Calculated properties

When the reaction Mo(CO)6 → Mo(CO)5* + CO* at a full inhibitor layer of pivalic acid (bound by tBuCOOH → C5H9O2* + ½ H2; 3.9 per nm²), less one molecule per cell, on clean TiN (100) facet (1.78 nm² cell, gas at 10 Pa) is calculated with transition-state theory on optB88-vdW//r²SCAN+rVV10 (remark: not checked against measurements; its electronic state is in doubt; with estimated vibrations), the kB T² d ln k/dT for the reaction from the adsorbed state at 250 °C is 2.80 eV, the log10 of the rate constant from the adsorbed state in s⁻¹ at 250 °C is -16.3 and the log10 of the backward rate constant (s⁻¹) at 250 °C is -7.4.
When the reaction [C3H2N2]H* + Ru(EtCp)2 → [C3H2N2]Ru(EtCp)* + EtCpH (Ru(EtCp)2 = bis(ethylcyclopentadienyl)ruthenium) at a full inhibitor layer of imidazole (bound by imidazole → C3H3N2* + ½ H2; 6.1 per nm²), less one molecule per cell, on clean Cu(111) (1.48 nm² cell) is calculated with r²SCAN+rVV10 (remark: a spectator ligand has slipped on or left its metal; an unconfirmed saddle), the reacting H-C distance at the transition state is 1.30 Å, the reacting Ru-N distance at the transition state is 2.12 Å, the reacting N-H distance at the transition state is 2.84 Å, the reacting Ru-C distance at the transition state, shortest of 5 is 2.11 Å and the transition-state Ru···C separation, maximum of 5 reacting pairs is 2.19 Å.
We ran transition-state theory on r²SCAN+rVV10 on (cyclopentadienyl)tris(dimethylamido)zirconium adsorbed on a full inhibitor layer of (dimethylamino)trimethylsilane (bound by SiMe3(NMe2) + H* → SiC3H9* + C2H7N; 2.5 per nm²) on a-HfO2 (6.7 OH/nm²) (1.19 nm² cell, gas at 10 Pa) (remark: not checked against measurements; one patch of a glass that a learned potential made; with estimated vibrations) and found that its log10 of the equilibrium fractional coverage by the intact molecule at 250 °C, ignoring reactions is -8.4.
We ran transition-state theory on rev-vdW-DF2//r²SCAN+rVV10 on the reaction Ru(cymene)(chd) → Ru(cymene)* + chd (Ru(cymene)(chd) = (1,3-cyclohexadiene)(p-cymene)ruthenium) on hydroxylated m-ZrO2(-111) with 4.5 × 10¹⁴ bridging OH/cm² (1.33 nm² cell, gas at 10 Pa) (remark: this method missed its lab check on sticking probabilities; a higher saddle may lie on the way; a lower path may exist; an approximate top, which may be no true saddle; crowded by its periodic images; other bonds change too) and found that its log10 of the net turnover frequency in s⁻¹ at 150 °C, neglecting competing reactions is -19.5, its log10 of the net turnover frequency in s⁻¹ at 250 °C, neglecting competing reactions is -15.9, its log10 of the net turnover frequency in s⁻¹ at 350 °C, neglecting competing reactions is -13.4 and its log10 of the net turnover frequency in s⁻¹ at 450 °C, neglecting competing reactions is -11.6.